At the PBEsol level, Be2Zn4TeSe5 (Cm) shows a bulk modulus B of 65 GPa.